Simulation summary

Q: What does PBE+U give for AgNiF3 [Pm-3m]?
A: The calculated min. direct gap is 2.36 eV.